Simulation summary

The Ge_Si-H_i associate in quartz (O2Si) in P3221, No. 154 (charge +1, atom: O with 1 H at 1.00 Å, 1 Si at 1.73 Å and 1 Ge at 1.89 Å, 1.0 Å from the defect) was studied in r2SCAN meta-GGA, where its ground-state q_Bader(O) equals -1.43 e and its change in O Bader charge relative to the perfect crystal equals 0.20 e.